Simulation summary

Calculations on tetragonal CaIn2Pb in P4/mmm with DFT (r2SCAN) yield a mass density of 7.303 g/cm³, a mean nearest-neighbour distance of 3.292 Å, a lattice parameter a of 4.656 Å, a unit-cell parameter c of 5.002 Å and an average Pb-site bond length (12 nearest neighbors) of 3.375 Å.
With DFT (PBEsol), we obtain for perovskite-type Mn4C (uniaxial strain ε = +1.2% along [001]) (remark: doubtful) a mass density of 7.404 g/cm³, a mean nearest-neighbour distance of 2.017 Å, a minimum first-shell distance around C of 1.858 Å, a longest C–neighbour distance in the first coordination sphere of 1.883 Å and an average Poisson strain of -0.140 %.
With DFT (r2SCAN), we obtain for monoclinic HfZrNb2O8 in Cm a mass density of 6.098 g/cm³, a mean nearest-neighbour distance of 2.011 Å, a lattice parameter a of 10.63 Å, a b-axis length of 4.085 Å, a unit-cell parameter c of 7.859 Å and a lattice angle β of the conventional cell of 111.4 °.
Calculations on cubic barium hexafluorozirconate (BaZrF6) in Fm-3m ((110) in-plane biaxial strain of -0.75%) with hybrid DFT (HSE06) yield a mass density of 2.930 g/cm³, a mean nearest-neighbour distance of 2.081 Å, a minimum first-shell distance around Ba of 2.563 Å, a longest Ba–neighbour distance in the first coordination sphere of 2.594 Å and an out-of-plane strain normal to (110) of 0.765 %.
Calculations on full-Heusler MnPd2Sb with DFT (PBEsol) yield a mass density of 10.03 g/cm³, a mean nearest-neighbour distance of 2.757 Å, a lattice parameter a of 6.366 Å and an average Pd-site bond length (8 nearest neighbors) of 2.757 Å. In the lab, it shows a = 6.428 Å (L2_1, x-ray analysis).
Calculations on orthorhombic TaVPd4Ni2 in C222 with DFT (r2SCAN) yield a mass density of 11.66 g/cm³, a mean nearest-neighbour distance of 2.653 Å, a lattice parameter a of 5.339 Å, a b-axis length of 7.738 Å, a unit-cell parameter c of 5.340 Å and an average Pd-site bond length (12 nearest neighbors) of 2.692 Å.
With DFT (r2SCAN), we obtain for rhombohedral YAl2CNO in R-3m a mass density of 4.192 g/cm³, a mean nearest-neighbour distance of 1.992 Å, a lattice parameter a of 3.352 Å, a unit-cell parameter c of 45.16 Å and an average Y-site bond length (6 nearest neighbors) of 2.380 Å.
With DFT (r2SCAN), we obtain for orthorhombic TaNbPt in Fmmm a mass density of 14.71 g/cm³, a mean nearest-neighbour distance of 2.685 Å, a lattice parameter a of 5.183 Å, a b-axis length of 8.968 Å, a unit-cell parameter c of 9.110 Å and an average Pt-site bond length (10 nearest neighbors) of 2.716 Å.
With DFT (r2SCAN), we obtain for Al3Y3AgCuCd in P-6 a mass density of 5.558 g/cm³, a mean nearest-neighbour distance of 2.780 Å, a lattice parameter a of 7.252 Å, a unit-cell parameter c of 4.143 Å and an average Cd-site bond length (9 nearest neighbors) of 3.008 Å.
Calculations on rhombohedral PdIr3GeSi3 in R3 with DFT (r2SCAN) yield a mass density of 12.65 g/cm³, a mean nearest-neighbour distance of 2.486 Å, a lattice parameter a of 6.752 Å, a unit-cell parameter c of 8.376 Å and an average Ir-site bond length (13 nearest neighbors) of 2.762 Å.
With DFT (PBEsol), we obtain for tetragonal Ir5Sn2 in P4/mmm a mass density of 16.89 g/cm³, a mean nearest-neighbour distance of 2.731 Å, a lattice parameter a of 3.947 Å, a unit-cell parameter c of 7.564 Å and an average first-shell bond length around the Ir site of 2.754 Å.
Calculations on orthorhombic Au7Ni2In2 in Immm with DFT (r2SCAN) yield a mass density of 14.82 g/cm³, a mean nearest-neighbour distance of 2.762 Å, a lattice parameter a of 3.889 Å, a b-axis length of 7.846 Å, a unit-cell parameter c of 12.68 Å and an average Ni-site bond length (12 nearest neighbors) of 2.847 Å.
Calculations on TiGaBr6 in R-3 with DFT (PBEsol) yield a mass density of 4.776 g/cm³, a mean nearest-neighbour distance of 2.528 Å, a lattice parameter a of 6.435 Å, a unit-cell parameter c of 17.36 Å and an average Br-site bond length (2 nearest neighbors) of 2.573 Å.
With DFT (r2SCAN), we obtain for tetragonal Fe7Au9 in I4/mmm (remark: not the ground state) a mass density of 14.35 g/cm³, a mean nearest-neighbour distance of 2.713 Å, a lattice parameter a of 9.551 Å, a unit-cell parameter c of 5.487 Å and an average Au-site bond length (12 nearest neighbors) of 2.848 Å.
With rVV10, we obtain for triclinic C16H22Br6F2Sb2Sn in P-1 a mass density of 2.652 g/cm³, a mean nearest-neighbour distance of 1.416 Å, a lattice parameter a of 7.751 Å, a b-axis length of 9.226 Å, a unit-cell parameter c of 10.55 Å and an average Sb-site bond length (2 nearest neighbors) of 1.705 Å.
With DFT (r2SCAN), we obtain for monoclinic InAl5P2Bi4 in Cm a mass density of 5.537 g/cm³, a mean nearest-neighbour distance of 2.551 Å, a lattice parameter a of 18.88 Å, a b-axis length of 4.316 Å, a unit-cell parameter c of 8.693 Å and a lattice angle β of the conventional cell of 103.7 °.
With DFT (r2SCAN), we obtain for TiNiSi3 in Cmmm a mass density of 4.482 g/cm³, a mean nearest-neighbour distance of 2.281 Å, a lattice parameter a of 3.824 Å, a b-axis length of 20.08 Å, a unit-cell parameter c of 3.682 Å and an average Ti-site bond length (14 nearest neighbors) of 2.894 Å.
With DFT (r2SCAN), we obtain for Ba2PtHgN in P4/mmm a mass density of 8.574 g/cm³, a mean nearest-neighbour distance of 2.645 Å, a lattice parameter a of 5.872 Å, a unit-cell parameter c of 3.845 Å and an average Pt-site bond length (2 nearest neighbors) of 1.922 Å.
With DFT (r2SCAN), we obtain for hexagonal indium antimonide (InSb) in P63/mmc a mass density of 6.864 g/cm³, a mean nearest-neighbour distance of 3.060 Å, a lattice parameter a of 4.266 Å, a unit-cell parameter c of 7.263 Å and an average Sb-site bond length (6 nearest neighbors) of 3.060 Å. In the lab, InSb (cubic, F-43m) shows a density of 5.775 g/cm³ (300 K).
With DFT (r2SCAN), we obtain for rhombohedral Y4PdNi2Zn in R-3m a mass density of 6.503 g/cm³, a mean nearest-neighbour distance of 2.954 Å, a lattice parameter a of 4.882 Å, a unit-cell parameter c of 23.93 Å and an average Ni-site bond length (14 nearest neighbors) of 3.190 Å.
Calculations on monoclinic Ag2CdSiSe2Te2 in Pm with hybrid DFT (HSE06) yield a mass density of 5.570 g/cm³, a mean nearest-neighbour distance of 2.498 Å, a lattice parameter a of 7.512 Å, a b-axis length of 8.588 Å, a unit-cell parameter c of 7.615 Å and a lattice angle β of the conventional cell of 111.0 °.
With DFT (PBEsol), we obtain for hexagonal GdSH in P-6m2 a mass density of 7.015 g/cm³, a mean nearest-neighbour distance of 2.391 Å, a lattice parameter a of 3.745 Å, a unit-cell parameter c of 3.709 Å and an average Gd-site bond length (3 nearest neighbors) of 2.162 Å.
With DFT (r2SCAN), we obtain for Y4AsN2Se in P2/m a mass density of 5.870 g/cm³, a mean nearest-neighbour distance of 2.592 Å, a lattice parameter a of 6.443 Å, a b-axis length of 3.715 Å, a unit-cell parameter c of 6.704 Å and a lattice angle β of the conventional cell of 108.6 °.
Calculations on orthorhombic CsLiSe in Cmcm with DFT (PBEsol) yield a mass density of 3.225 g/cm³, a mean nearest-neighbour distance of 2.749 Å, a lattice parameter a of 5.204 Å, a b-axis length of 16.24 Å, a unit-cell parameter c of 5.332 Å and an average Li-site bond length (4 nearest neighbors) of 2.510 Å.
With DFT (r2SCAN), we obtain for rhombohedral In6GaAs7 in R3 a mass density of 5.516 g/cm³, a mean nearest-neighbour distance of 2.577 Å, a lattice parameter a of 11.30 Å, a unit-cell parameter c of 10.47 Å and an average As-site bond length (4 nearest neighbors) of 2.618 Å.
With hybrid DFT (HSE06), we obtain for orthorhombic BaCaSnAs2 in Cmc21 a mass density of 4.870 g/cm³, a mean nearest-neighbour distance of 2.889 Å, a lattice parameter a of 4.121 Å, a b-axis length of 17.89 Å, a unit-cell parameter c of 8.248 Å and an average Sn-site bond length (4 nearest neighbors) of 2.976 Å.
With rVV10, we obtain for C10H5ClF2As2OS in P-1 a mass density of 2.135 g/cm³, a mean nearest-neighbour distance of 1.340 Å, a lattice parameter a of 7.195 Å, a b-axis length of 8.672 Å and a unit-cell parameter c of 11.37 Å.
Calculations on ScTiHfN in P-3m1 with DFT (r2SCAN) yield a mass density of 7.386 g/cm³, a mean nearest-neighbour distance of 2.389 Å, a lattice parameter a of 3.098 Å, a unit-cell parameter c of 15.44 Å and an average Hf-site bond length (12 nearest neighbors) of 3.151 Å.
With DFT (r2SCAN), we obtain for tetragonal Rh4Co5 in I4/mmm a mass density of 10.39 g/cm³, a mean nearest-neighbour distance of 2.566 Å, a lattice parameter a of 7.922 Å, a unit-cell parameter c of 3.598 Å and an average Co-site bond length (12 nearest neighbors) of 2.602 Å.
Calculations on CoAgSn6 in R-3 with DFT (PBEsol) yield a mass density of 7.740 g/cm³, a mean nearest-neighbour distance of 2.522 Å, a lattice parameter a of 6.350 Å, a unit-cell parameter c of 16.20 Å and an average Ag-site bond length (6 nearest neighbors) of 2.831 Å.
With DFT (r2SCAN), we obtain for Hf8Ru3Pt in P4/mmm a mass density of 14.29 g/cm³, a mean nearest-neighbour distance of 2.815 Å, a lattice parameter a of 3.263 Å, a unit-cell parameter c of 21.02 Å and an average Pt-site bond length (8 nearest neighbors) of 2.849 Å.
Calculations on orthorhombic InAl3NAs3 in Pmm2 with DFT (r2SCAN) yield a mass density of 4.519 g/cm³, a mean nearest-neighbour distance of 2.305 Å, a lattice parameter a of 3.868 Å, a b-axis length of 3.869 Å, a unit-cell parameter c of 10.67 Å and an average N-site bond length (4 nearest neighbors) of 2.074 Å.